DFT (PBE) gives Y5Si3C (space group #193) (under uniaxial strain of +2.4% in the [1-100] direction) an average volume per atom of 22 Å^3/atom.